Simulation summary

Calculations on the first transition state in the aqueous cleavage of the Si-O bond of SiH(SiH3)2-OH (a cluster model of silicon) by water (helped by H3PO4) (3 further explicit waters, etchant at 1 mol/L, associative path; at this point: Si-O forms and H transfer) with ωB97M-V/SMD//B3LYP-D4 yield a WBI of the Si–O bond to the leaving group of 0.56, a charge of the central Si in Knizia's intrinsic atomic orbital scheme of 0.61 e, an IAO charge on the leaving O of -0.76 e and a Si-O Wiberg bond order (forming bond) of 0.14.
With r²SCAN+rVV10, we obtain for the band of the rock of CH3 bonded to C (mixed with the rock of CH3 bonded to N; C-C stretch of CH3 bonded to C; the highest in wavenumber of 3 such; 3 modes per cell) at the reacting site before the step O-H* + O-Hf(NEtMe)3* → (O)2Hf(NEtMe)2* + HNEtMe (earlier: Hf(NEtMe)4 binds at O-H and loses NEtMe as HNEtMe) on amorphous SiO₂ with 4.1 OH/nm² (A_cell = 1.5 nm²) (remark: such values missed their lab check in r2SCAN+rVV10; one small patch, and a learned potential made the glass) an ω_harm (intensity-weighted mean) of 1078 cm^-1.
With PBEsol ΔSCF on r²SCAN+rVV10 geometries, we obtain for a C atom (bonded to 2 O and C) of intact adsorbed EtCOOH on hydroxylated monoclinic ZrO₂(1̄11) surface (4.5 bridging OH/nm²) (adsorption density 0.75 nm⁻²) (remark: not checked against measurements; at best metastable, as a reacted form is lower; a bond of the surface opens; less sure, as electrons probably drifted into a level that the hole pulls down) a C 1s XPS binding-energy shift relative to C bonded to 2 O and C in propionic acid vapor of -1.45 eV.
Calculations on Sb-doped MgZnO₂ (Pmc2₁), 6.25% Sb_Mg, 1.3×10²¹ cm⁻³ (ordered alloy, charge-neutral dopants repeated periodically, cell at the pristine-host r2SCAN lattice, dopant site symmetry m (Cs), spin-orbit omitted) with TASK on r²SCAN geometries (remark: the same calculation in HSE06 missed its lab check; another form is close in energy, and other methods may prefer it; the mass is rough, as the band is strongly mixed) yield a m*_e,opt of 0.883 m₀ and an unscreened plasma frequency of 1.44 eV.
With r²SCAN+rVV10//rev-vdW-DF2, we obtain for solid Ga(C5H7O3)3 (C5H7O3 has SMILES COC(=O)C=C(C)[O-]) (molecular crystal, P1̄ symmetry, primitive-cell Z = 2, hypothetical structure with the Al analogue as template) (remark: the same calculation in rev-vdW-DF2 missed its lab check on differences between like compounds) a subl. enthalpy (298 K) of 146.3 kJ/mol.
Calculations on a C atom (bonded to N and 2 C) of intact adsorbed aniline on hydroxylated hexagonal La2O3(0001), with 10.0 OH per nm² (coverage 0.83 per nm²) with HSE06 ΔSCF on r²SCAN+rVV10 geometries (remark: not checked against measurements; one of several forms of this termination; the surface is metastable, as it has a lower form; a bond of the surface opens; a little less sure, as it converged slowly) yield a C 1s XPS chemical shift with respect to aniline in the gas phase (C bonded to N and 2 C) of -0.96 eV.
Calculations on an ordered monolayer of the amine C4H11N (R-NH2 → RNH2*, R = butyl) on pristine Ir(111) (areal density 3.93 nm⁻², 1-molecule supercell) with optB88-vdW on rev-vdW-DF2 geometries (remark: not checked against measurements; a thicker slab probably binds a little more strongly) yield an average reaction energy per adsorbate (uncoated surface and gas as reference, negative = favourable) of -1.52 eV.
Calculations on a Ti atom (bonded to 4 Br, and to N of the surface) of intact adsorbed TiBr4 on bare TiN(100) (coverage 0.86 per nm²) with PBEsol ΔSCF on r²SCAN+rVV10 geometries (remark: not checked against measurements; less sure for a transition metal in a compound) yield a Ti 2p3/2 BE shift from Ti with 4 bonded Br neighbors in TiBr₄ vapor (WF of the adsorbate-free surface added) of -6.13 eV.
With DFT (PBEsol), we obtain for the band of the antisymmetric N-C stretch of CH3 bonded to N (3 modes per cell) at the reacting site after the step N-H* + Hf(NMe2)4 → N-Hf(NMe2)3* + HNMe2 on β-phase Si₃N₄ (101̄0) surface with areal densities of 4.5 NH₂/nm² and 4.5 NH/nm² (A_cell = 1.3 nm²) (remark: the product may have lower forms) a bond length averaged over the stretching bonds of 1.441 Å.
With DFT (PBEsol), we obtain for Al substituting for Ti at the coincidence interface of C54 TiSi2(001) with bcc Ta(110) (one solute atom per 1.18 nm², matched at 6:15 surface cells, rotated by 10.7°, Ta strained by 1.6% and 0.2%, with a the shortest axis and c the longest) (remark: not checked against measurements; an idealized interface, with no sites tried inside the Ta) an energy change on moving the solute from a substitutional site in bulk TiSi₂ to the most stable segregation site of -1.95 eV.
Calculations on an O atom (bonded to 4 Zn at 1.93 to 2.02 Å) in a-GaZnO (Ga:Zn = 1:5) (defect-free quenched configuration #5) with r2SCAN meta-GGA (remark: such values missed their lab check; a learned potential made the glass) yield a NQCC C_Q for ¹⁷O of 1.91 MHz and a quadrupole asymmetry parameter η of 0.85.
With r²SCAN+rVV10, we obtain for the etch step (*Si)2(*SiCl)SiCl → the surface without it + SiCl2(g) (SiCl2 leaving, with its neighbour's Cl; doped with As; As in place of a subsurface Si, two bonds from the site) on (100) silicon with a 2×1 dimer reconstruction and every dimer atom singly Cl-terminated (1.18 nm² slab model) (remark: this method missed its lab check on barriers; a state is metallic, and so sensitive to the k-mesh; for the first to leave a perfect terrace; for very heavy doping, and the dopant's effect is uncertain by about 0.1 eV; the products lie above the transition state; the saddle covers only part of the step) an E_a of 1.69 eV and a max(E_later − E_earlier) over all pairs of states on the reaction pathway, desorption included of 4.97 eV.
Calculations on the reaction Rh(MeCp)(chd)* + O* → Rh(chd)* + cyclo[C(CH3)(O)CHCHCHCH]* on Rh(100) (chd: 1,3-cyclohexadiene) with harmonic transition-state theory on r²SCAN+rVV10//rev-vdW-DF2 (remark: the same calculation in rev-vdW-DF2 missed its lab check on barriers; an adsorbed state has a lower form, perhaps behind a barrier; the path may rise further; only an estimate, as no saddle converged) yield a log10(k_f/s⁻¹) at 200 °C, per site at unit coverages of 6.5, a log10(k_f/s⁻¹) at 300 °C, per site at unit coverages of 7.4 and a log10(k_f/s⁻¹) at 400 °C, per site at unit coverages of 8.1.
Calculations on GaMe3 adsorbed on diamond(111), with one H on each top C atom (not dissociated, surface concentration 1.14E14 cm-2) with r²SCAN+rVV10 yield a q_ads (Bader, net) of -0.03 e and a shift in the local vacuum level above the surface upon adsorption of 0.05 eV.
Calculations on the reaction C2H5* + H* → C2H6(g) (recombinative desorption) at two bonded surface atoms (Ga-C2H5 and Sb-H) on otherwise uncovered (110) surface of GaSb (lateral cell area of 1.58 nm²) with HSE06-D3(BJ)//r²SCAN+rVV10 (remark: not checked against measurements) yield a reaction energy including product desorption of -0.24 eV, a reaction energy with products still adsorbed of -0.56 eV and an E_des of the gaseous product of 0.32 eV.
Calculations on the complex formed by Ti replacing Si and a Si-on-C antisite in 4H-silicon carbide (4H polytype, charge -1, spin 1/2, on the quasi-cubic site of C and the quasi-cubic site of Si, about Cs symmetry, nucleus: C with 4 Si at 1.92 to 1.97 Å and 1 Ti at 2.36 Å, 2.36 Å from the atom with the most spin) with DD-PBE0 on HSE06 geometries yield an isotropic HFCC for ¹³C of -5.54 MHz, a dipolar part of the ¹³C hyperfine interaction, (A∥ − A_iso)/2 of 2.82 MHz and a net spin within the atom's Voronoi cell of 0.039 electrons.
With HSE06 hybrid DFT, we obtain for the complex formed by N replacing O and F replacing O in theta-alumina (charge +1, spin 1/2, on the O site with 3 Al at a mean 1.83 Å and the O site with 3 Al at a mean 1.79 Å, about C1 symmetry, nucleus: F with 2 Al at 1.80 to 2.09 Å, part of the defect, 2.79 Å from the atom with the most spin) (remark: in a test radical the isotropic part was over 25% off the all-electron value) a ¹⁹F hyperfine A-tensor eigenvalue with the smallest absolute value of -1.22 MHz, a middle-magnitude ¹⁹F HFC tensor principal component of -1.26 MHz, a largest-magnitude principal value of the ¹⁹F hyperfine tensor of 21.8 MHz and a core-polarisation correction to a_iso(¹⁹F) of -3.25 MHz.
With harmonic transition-state theory on RPBE//rev-vdW-DF2, we obtain for Co(CH₃CH(CH₂)NC(CH₃)NCH(CH₃)CH₃)* → Co* + CH₃CH(CH₂)NC(CH₃)NCH(CH₃)CH₃* on CoAl(110) (mixed Al/Co termination) (remark: may include the slab's own magnetism; the program warned about an electronic state; the barrier may be far too high, as the path may not begin at the reactant's lowest pose) a base-10 logarithm of the per-site reverse rate constant in s⁻¹ at 300 °C and unit coverages of 4.9.
Calculations on Pb replacing Hf in CdI2-type hafnium disulfide with r²SCAN+rVV10 yield a number of unpaired electrons in the -1 charge state of 1, a number of unpaired electrons in the -2 charge state of 0.0 and a Pb local moment for q = -1 (PAW sphere) of 0.17 Bohr magnetons.
With r²SCAN-D4//ωB97X-D3(BJ), we obtain for the gas-phase ligand exchange Cu(acac)2 + BCl₃ → Cu(acac)Cl + BCl₂OC(CH₃)(CHC(CH₃)(O)) (acac: acetylacetonate) (remark: not checked against measurements) a H(products) − H(reactants) at 298 K of -74.6 kJ/mol.
With DFT-LDA, we obtain for ZnO, layered hexagonal, buckling suppressed by constraint, Co dopant on 16.7% of cation sites (zero pressure, one Zn₄₀Co₈O₄₈ SQS) (remark: the same calculation in HSE06 missed its lab check; a structure has almost no gap, so the k-mesh may be too coarse) a theoretical band-gap energy (counting any defect levels) of 0.00 eV.
Calculations on the homogeneous gas-phase protolytic reaction between IrF₅I and HI producing IrF₄I₂ and HF with ωB97M-V//ωB97X-D3(BJ) (remark: this method missed its lab check on activation energies; strong spin-orbit coupling is left out) yield a quartet-path TS enthalpy at 298 K, elementary step 1 of 2, from separated reactants of -10.9 kJ/mol.
Calculations on an In atom (bonded to 5 O and 1 H; to 6 O without the defect; 2.09 Å from the defect) at an O vacancy holding two H (charge +2; as one H on metal and a hydroxyl; the missing O was bonded to 4 In; nearest metals In at 2.2 Å, In at 2.2 Å, In at 2.5 Å, Zn at 3.0 Å and In at 3.1 Å) in non-crystalline In–Ga–Zn oxide with [In]:[Ga]:[Zn] = 2:1:3 with LAK on r²SCAN geometries (remark: such values missed their lab check, which had only other elements; a learned potential made the glass; includes a lasting rearrangement of the glass) yield a ¹¹⁵In nuclear quadrupole coupling constant (C_Q) of -159 MHz.
Calculations on Te replacing S in ordered ZnSe₀.₂₅S₀.₇₅ [P4̄3m, No. 215] (ordered alloy) with r²SCAN with HSE06 band edges + a polaron self-interaction correction (remark: not converged with the cell's size; may be too deep; the host's gap may be too narrow) yield a (0/+) charge transition level above the VBM of 0.17 eV and a donor ionization energy (0/+) of 2.86 eV.